Calculated properties

With PBE+D3, we obtain for a freestanding sheet of Bi2Sb4Se6Te3 (space group C2/m, No. 12) (2-layer) a calculated band gap of 0.50 eV.

Calculations on the Fe_Co^0 defect (6-fold site) in Fe3Co3O8 (space group R-3m, No. 166) (28-site supercell) with PBEsol yield an average outward breathing displacement of the defect's nearest neighbours of 0.010 Å and a maximum atomic displacement in the host lattice of 0.028 Å.

With PBE, we obtain for InAlAsSb (space group R3m, No. 160) a lattice parameter a of 4.392 Å, a cell parameter along the c axis of 21.40 Å, a density of 4.716 g/cm^3, a mean distance to the closest neighbouring atom of 2.583 Å and a minimum interatomic distance of 2.477 Å.

With PBEsol, we obtain for Li4H8O4Br3Cl (space group Pm, No. 6) (remark: doubtful) a harmonic mean of the directional hole effective masses of 0.996 m₀.

With PBE, we obtain for the (010) surface of ZrTiSi2 (space group Pmc21) (5.2 Å film) a surface energy per unit area of 2.24 J m-2.

Calculations on a CoPtSi4(11-20) slab (space group R-3m, No. 166) (d_slab = 3.9 Å) with PBEsol yield a work function Φ of 4.79 eV.

With PET-OMat-S (machine-learned potential), we obtain for the Ga_Mg defect in ilmenite-type MgGeO3 (1 out of 8) an energy of substitution of 3.19 eV.

Calculations on a freestanding sheet of Hf4SeS3Te4 with PBE (remark: doubtful) yield a work function Φ of 4.61 eV.

With HSE06@PBE, we obtain for a Li4C2PN3(110) slab (space group Amm2, No. 38) (d_slab = 4.0 Å) an ionization potential of 5.49 eV.

With PBEsol, we obtain for a Ti2CN(110) slab (space group P4/mmm, No. 123) (d_slab = 6.4 Å) a work function Φ of 3.56 eV.

With PBEsol, we obtain for the V_Ge^0 defect in PdNiGe (space group P4/nmm, No. 129) (24-site supercell) an average outward breathing displacement of the defect's nearest neighbours of -0.055 Å and a maximum atomic displacement in the host lattice of 0.066 Å.

Calculations on SnSi4Ge5 (space group Cm, No. 8) with PBE yield a density of states N(E) averaged over approximately EF ± 0.4 eV of 0.061 states/eV per atom.